Computed values

BaCaVO(PO4)2 in P21/c was studied in r2SCAN+U, where its computed band gap equals 2.30 eV.

Pm16CrSe7O48 in P-1, No. 2 was studied in HSE06 (remark: 4f levels left out), where its computed band gap equals 2.17 eV.